1. Cs4CrTe4 [#121]: MACE-MPA-0 (machine-learned potential) E_f -0.81 eV per atom
2. K2NaLiTe2 [#115], neutral antisite sodium on the lithium sublattice, 48-atom supercell: r2SCAN calculated largest E_g near the Fermi energy 2.834 eV, calculated gap between the highest occupied and lowest unoccupied levels 2.834 eV
3. β-Sr2SiO4, sodium-on-strontium substitution (8-fold site), substituted fraction x = 1/8: PBEsol calculated largest E_g near the Fermi energy 4.209 eV, calculated gap between the highest occupied and lowest unoccupied levels 0.184 eV
4. Ga4P3As [Cc], neutral O interstitial, 32-atom cell, from the pure elements: HSE06 (remark: doubtful: it includes the strain energy of another functional's geometry) formation energy -1.13 eV